DFT results

crystal	system	theory	remark	result
the aqueous equilibrium [LaCl(H2O)7]²⁺ + Cl⁻ ⇌ [LaCl2(H2O)7]⁺	-	ωB97M-V/SMD//B3LYP-D4 with no outer waters	this method missed its lab check; the method's mean absolute error on like measurements is 8.1 log units	base-10 logarithm of the binding constant K at 25 °C 4.1; ΔG°_rxn(25 °C) -23.5 kJ/mol
the aqueous equilibrium [Co(H2O)6]²⁺ + H2PO2⁻ ⇌ [Co(H2PO2)(H2O)5]⁺ + H2O	ligand, in any protonation state: hypophosphite	r2SCAN-D4/SMD//B3LYP-D4 with 12 explicit outer waters	the same calculation in ωB97M-V/SMD missed its lab check; the method's mean absolute error on like measurements is 1.9 log units	base-10 logarithm of the binding constant K at 25 °C 3.2